| Crystal | System | Method | Remark | log10 of the rate coefficient in 1/s at 200 °C | log10 of the rate coefficient in 1/s at 300 °C | log10 of the rate coefficient in 1/s at 400 °C |
|---|---|---|---|---|---|---|
| outward diffusion of N at the Si/Ti-terminated C54-TiSi2(131) surface | cell axes ordered a < b < c, 1.4 N/nm², subsurface (0–2.15 Å) → surface, most stable sites | RPBE + harmonic transition-state theory on rescaled rev-vdW-DF2 geometries and vibrations | not checked against measurements; almost no barrier, so only a formal rate | 13.0 | 13.1 | 13.1 |